Simulation summary

DFT-PBEsol run on SnGe4Se2Te3 [Cm], (010) surface, 4.1 Å film finished: mean nearest-neighbor separation = 2.680 Å, z_max − z_min of the slab's atomic positions = 2.404 Å, smallest interatomic separation = 2.543 Å
DFT-r2SCAN run on ordered W0.5Mo0.5C(11-20) surface [P-6m2], 5.8 Å slab finished: mean nearest-neighbor separation = 2.091 Å, z_max − z_min of the slab's atomic positions = 4.160 Å, smallest interatomic separation = 2.030 Å
DFT-PBEsol run on CoPd(10-10) surface [P63/mmc], 4.6 Å slab finished: mean nearest-neighbor separation = 2.451 Å, z_max − z_min of the slab's atomic positions = 3.477 Å, smallest interatomic separation = 2.345 Å
PBE+D3(BJ) run on ordered MoSe0.5S1.5 [Cm], sheet, 2 ML finished: mean nearest-neighbor separation = 2.420 Å, thickness excluding van der Waals radii = 9.456 Å, average spacing between neighboring layers = 6.165 Å
DFT-PBEsol run on YSc2InN4(100) surface [I-4m2], 9.3 Å slab finished: mean nearest-neighbor separation = 2.208 Å, z_max − z_min of the slab's atomic positions = 7.136 Å, smallest interatomic separation = 2.137 Å
DFT-PBE run on Ga3AlP2As2(010) surface [Cm], 6.0 Å slab finished: mean nearest-neighbor separation = 2.392 Å, z_max − z_min of the slab's atomic positions = 4.571 Å, smallest interatomic separation = 2.344 Å
DFT-PBE run on RhCuAl4 [I422], (100) surface, 9.1 Å film finished: mean nearest-neighbor separation = 2.495 Å, z_max − z_min of the slab's atomic positions = 7.719 Å, smallest interatomic separation = 2.453 Å
r²SCAN+D3(BJ) run on 1T-HfS2 [P-3m1], sheet, 2 layers finished: mean nearest-neighbor separation = 2.536 Å, thickness excluding van der Waals radii = 8.766 Å, average spacing between neighboring layers = 5.898 Å
r²SCAN+D3(BJ) run on Janus SnSSe [P3m1], sheet, 2 ML finished: mean nearest-neighbor separation = 2.627 Å, thickness excluding van der Waals radii = 9.139 Å, average spacing between neighboring layers = 6.099 Å
DFT-PBEsol run on PbSn2Se3 [P-3m1], (11-20) surface, 6.4 Å film finished: mean nearest-neighbor separation = 2.878 Å, z_max − z_min of the slab's atomic positions = 4.004 Å, smallest interatomic separation = 2.821 Å
DFT-PBE run on NaFeF3 (sodium iron trifluoride) [Cmcm], (110)-oriented surface, 9.0 Å slab finished: mean nearest-neighbor separation = 2.053 Å, z_max − z_min of the slab's atomic positions = 8.121 Å, smallest interatomic separation = 1.901 Å
DFT-PBEsol run on vanadium dioxide(R), (100)-oriented surface, 11.4 Å slab (remark: doubtful) finished: mean nearest-neighbor separation = 1.842 Å, z_max − z_min of the slab's atomic positions = 11.13 Å, smallest interatomic separation = 1.740 Å
DFT-PBE run on W3Mo4(001) surface [C2/m], 5.2 Å slab finished: mean nearest-neighbor separation = 2.568 Å, z_max − z_min of the slab's atomic positions = 4.178 Å, smallest interatomic separation = 2.543 Å
DFT-PBEsol run on Ag2GeS3 [Cmc21], (010) surface, 10.4 Å film finished: mean nearest-neighbor separation = 2.285 Å, z_max − z_min of the slab's atomic positions = 8.474 Å, smallest interatomic separation = 2.134 Å
DFT-PBE run on CdZn2S3(100) surface [I-4m2], 3.9 Å slab finished: mean nearest-neighbor separation = 2.308 Å, z_max − z_min of the slab's atomic positions = 2.366 Å, smallest interatomic separation = 2.265 Å
DFT-PBEsol run on thenardite (Na2SO4) [Fddd], (010) surface, 9.8 Å film finished: mean nearest-neighbor separation = 1.729 Å, z_max − z_min of the slab's atomic positions = 9.197 Å, smallest interatomic separation = 1.475 Å